Calculations on ZnCdSeS [Pm] with PET-OMat-S (machine-learned potential) yield an E_mix (ref. Zn₂SeS and Cd₂SeS, both Pmn21) of 9.777 meV per atom.